DFT results

Li2MoO4 (space group R-3) by DFT (r2SCAN) -> density ρ 3.07 g/cm^3, energy relative to competing phases -61 meV per atom, cohesive energy E_c 5.20 eV atom⁻¹; vs measured: density 3.03 g/cm³ (single crystal)
Bi4MgTe7 (space group P-3m1, #164) by r2SCAN+rVV10 -> density ρ 7.22 g/cm^3, energy relative to competing phases 4 meV per atom, cohesive energy E_c 2.85 eV atom⁻¹
Zr10In3Sb3 (space group P-62m, #189) by r2SCAN+rVV10 -> density ρ 7.50 g/cm^3, energy relative to competing phases 6 meV per atom, cohesive energy E_c 5.39 eV atom⁻¹, total density of states (TDOS) at E_F 0.47 per eV per atom
PbMgF6 (space group R-3) by DFT (r2SCAN) -> density ρ 5.22 g/cm^3, energy relative to competing phases -34 meV per atom, cohesive energy E_c 3.98 eV atom⁻¹
NaAlTe2 (space group I-42d, #122) by r2SCAN+rVV10 -> density ρ 3.84 g/cm^3, energy relative to competing phases 8 meV per atom, cohesive energy E_c 3.27 eV atom⁻¹
Nd2Te5 (space group Cmcm, #63) by r2SCAN+rVV10 -> density ρ 7.08 g/cm^3, energy relative to competing phases 1 meV per atom, total density of states (TDOS) at E_F 0.16 per eV per atom
alpha-NiMoO4 (space group C2/m) by r2SCAN+U -> density ρ 4.92 g/cm^3, energy relative to competing phases -61 meV per atom
Ba2GeN (space group Pnma) by DFT (r2SCAN) -> density ρ 5.33 g/cm^3, energy relative to competing phases 32 meV per atom, cohesive energy E_c 3.87 eV atom⁻¹, total density of states (TDOS) at E_F 0.76 per eV per atom
Ga2SeS2 (space group I41md, #109) by r2SCAN+rVV10 -> density ρ 3.86 g/cm^3, energy relative to competing phases 9 meV per atom, cohesive energy E_c 3.75 eV atom⁻¹
Sc2AlH2 (space group I4/mmm) by DFT (r2SCAN) -> density ρ 2.98 g/cm^3, energy relative to competing phases -4 meV per atom, cohesive energy E_c 3.91 eV atom⁻¹, total density of states (TDOS) at E_F 0.28 per eV per atom
Sr2PdCu (space group P63/mmc, #194) by r2SCAN+rVV10 -> density ρ 4.52 g/cm^3, energy relative to competing phases 23 meV per atom, cohesive energy E_c 3.43 eV atom⁻¹, total density of states (TDOS) at E_F 0.65 per eV per atom
Mn2Fe3Ga3 (space group Pmmm, #47) by DFT (r2SCAN) -> density ρ 7.80 g/cm^3, energy relative to competing phases 47 meV per atom, cohesive energy E_c 3.76 eV atom⁻¹, total density of states (TDOS) at E_F 0.51 per eV per atom
Ni3TeO6 (space group R3, #146) by r2SCAN+U -> density ρ 6.36 g/cm^3
Sr2Zr3O8 (space group C2/m) by DFT (r2SCAN) -> density ρ 4.79 g/cm^3, energy relative to competing phases 62 meV per atom, cohesive energy E_c 6.90 eV atom⁻¹
As4S5 (space group P21/m, #11) by r2SCAN+rVV10 -> density ρ 3.36 g/cm^3, energy relative to competing phases 9 meV per atom, cohesive energy E_c 3.23 eV atom⁻¹; vs measured: density 3.385 g/cm³ (uzonite)
YNiSn (space group Pnma) by r2SCAN+rVV10 -> density ρ 7.37 g/cm^3, energy relative to competing phases -41 meV per atom, cohesive energy E_c 4.97 eV atom⁻¹, total density of states (TDOS) at E_F 0.53 per eV per atom
LaAl5 (space group P6/mmm, #191), no spin by DFT (r2SCAN) -> density ρ 3.80 g/cm^3, cohesive energy E_c 3.93 eV atom⁻¹, total density of states (TDOS) at E_F 0.503 per eV per atom
TlSc11Al12N24 (space group Pm) by DFT (r2SCAN) -> density ρ 3.82 g/cm^3, energy relative to competing phases 226 meV per atom, cohesive energy E_c 5.85 eV atom⁻¹
Sr5Nb4O15 (space group P-3c1, #165) by DFT (r2SCAN) -> density ρ 5.45 g/cm^3, energy relative to competing phases -20 meV per atom, cohesive energy E_c 6.44 eV atom⁻¹; vs measured: Sr5Nb4O15 (phase not stated): density 5.49 g/cm³ (from XRD lattice parameters)
SrCa(O2)2 (space group C2/m) by DFT (r2SCAN) -> density ρ 4.09 g/cm^3, energy relative to competing phases 48 meV per atom, cohesive energy E_c 4.60 eV atom⁻¹
Ho2Nb3Si4 (space group Pnma, #62) by DFT (r2SCAN) -> density ρ 7.44 g/cm^3, energy relative to competing phases -81 meV per atom, total density of states (TDOS) at E_F 0.32 per eV per atom
Mg2V2O7 (space group C2/c) by DFT (r2SCAN) -> density ρ 2.98 g/cm^3, energy relative to competing phases 9 meV per atom, cohesive energy E_c 5.74 eV atom⁻¹; vs measured: Mg2V2O7 (triclinic, P-1): density 3.26 g/cm³ (from X-ray cell)
Tl2ThTe3 (space group C2/m, #12) by r2SCAN+rVV10 -> density ρ 7.68 g/cm^3, energy relative to competing phases -30 meV per atom, cohesive energy E_c 4.02 eV atom⁻¹
HfCoGa (space group P-62m, #189) by DFT (r2SCAN) -> density ρ 11.31 g/cm^3, energy relative to competing phases -6 meV per atom, cohesive energy E_c 5.18 eV atom⁻¹, total density of states (TDOS) at E_F 0.58 per eV per atom
Sr2LuNbO6 (space group P21/c, #14) by DFT (r2SCAN) -> density ρ 6.50 g/cm^3, energy relative to competing phases -47 meV per atom, cohesive energy E_c 6.54 eV atom⁻¹
SmBiS3 (space group Pnma) by r2SCAN+rVV10 -> density ρ 6.32 g/cm^3, energy relative to competing phases 8 meV per atom
PtIn8(PF6)7F6 (space group P1, #1) by DFT (r2SCAN) -> density ρ 3.87 g/cm^3, energy relative to competing phases 183 meV per atom, cohesive energy E_c 3.93 eV atom⁻¹
La2Si (space group I4/mmm) by DFT (r2SCAN) -> density ρ 6.01 g/cm^3, cohesive energy E_c 4.66 eV atom⁻¹, total density of states (TDOS) at E_F 0.487 per eV per atom
SbAsS3 (space group Pnma, #62) by r2SCAN+rVV10 -> density ρ 4.11 g/cm^3, energy relative to competing phases 36 meV per atom, cohesive energy E_c 3.23 eV atom⁻¹; vs measured: SbAsS3 (getchellite, P21/c): density 3.92 g/cm³
Cu2HgSnSe3S (space group Cm, #8) by DFT (r2SCAN) -> density ρ 6.24 g/cm^3, energy relative to competing phases 12 meV per atom, cohesive energy E_c 3.09 eV atom⁻¹
ZrBr (space group R-3m, #166), no spin by DFT (r2SCAN) -> density ρ 5.44 g/cm^3, cohesive energy E_c 4.68 eV atom⁻¹, total density of states (TDOS) at E_F 0.15 per eV per atom
Be2Si2As3P (space group C2) by DFT (r2SCAN) -> density ρ 3.73 g/cm^3, energy relative to competing phases 4 meV per atom, cohesive energy E_c 3.94 eV atom⁻¹